- titanium(II) selenide (TiSe) (Pnma, orthorhombic): HSE06 density of states within about 0.4 eV of the Fermi level 0.385 states/eV per atom
- Ta2NbV3Mn6 intermetallic (Cmmm, orthorhombic): LDA density of states within about 0.4 eV of the Fermi level 0.550 states/eV per atom
- BaRh2GeP (Fmm2, orthorhombic): SOGGA density of states within about 0.4 eV of the Fermi level 0.446 states/eV per atom
- Hf4TaW3Si4 (I-42m): WC density of states within about 0.4 eV of the Fermi level 0.487 states/eV per atom
- indium gallium antimonide In6GaSb7 (R3m, rhombohedral): LDA density of states within about 0.4 eV of the Fermi level 0.073 states/eV per atom
- Ti3MoNi2 intermetallic (P4/mmm, tetragonal): HSE06 density of states within about 0.4 eV of the Fermi level 0.732 states/eV per atom
- vanadium hafnium molybdenum carbide VHfMoC3 (P-3m1, trigonal): r²SCAN density of states within about 0.4 eV of the Fermi level 0.417 states/eV per atom
- barium platinum tin silicide BaPtSnSi2 (I4mm, tetragonal): mBEEF density of states within about 0.4 eV of the Fermi level 0.321 states/eV per atom, energy of mixing from BaPtSn3 and BaPtSi3 in the I4mm structure 55.39 meV/atom
- indium gallium aluminum antimonide InGaAl2Sb4 (C2/m, monoclinic): WC density of states within about 0.4 eV of the Fermi level 0.517 states/eV per atom
- Ti3VMo2Ru2N4 (C2, monoclinic): optPBE-vdW density of states within about 0.4 eV of the Fermi level 0.685 states/eV per atom, energy of mixing from Ti2MoRuN2 and V2MoRuN2 in the Imm2 structure 6.636 meV/atom
- Ca2HfZrSb2P2 (P2/m, monoclinic): rev-vdW-DF2 density of states within about 0.4 eV of the Fermi level 0.190 states/eV per atom, energy of mixing from Ca2HfZrSb4 and Ca2HfZrP4 in the P2/m structure 121.3 meV/atom
- tantalum vanadium nitride Ta2V4N3 (C2/m, monoclinic): vdW-DF3-opt1 density of states within about 0.4 eV of the Fermi level 0.594 states/eV per atom
- Mg2CaBN3 (P63/mmc, hexagonal), (0001)-plane biaxial strain: -1.5%, cell clamped out of plane: optB88-vdW density of states within about 0.4 eV of the Fermi level 0.202 states/eV per atom, energy relative to the unstrained cell 3.984 meV/atom, mean in-plane stress, positive in tension -2.999 GPa
- HfZr3Au8 (Immm): r²SCAN density of states within about 0.4 eV of the Fermi level 0.487 states/eV per atom
- CoPtNi4 intermetallic (P2/m, monoclinic): r²SCAN+rVV10 density of states within about 0.4 eV of the Fermi level 0.988 states/eV per atom, spin polarisation near the Fermi level -72.11 %, largest spin moment on one atom 2.055 μB
- copper bismuth sulfide Cu3BiS4 (I-42m, tetragonal): r²SCAN+SOC density of states within about 0.4 eV of the Fermi level 0.589 states/eV per atom